First-principles data

Formula	Space group	Method	Shear modulus G [GPa]	Modulus of elasticity [GPa]
Ni2P2O7	C2/c	r²SCAN+U	63.1	162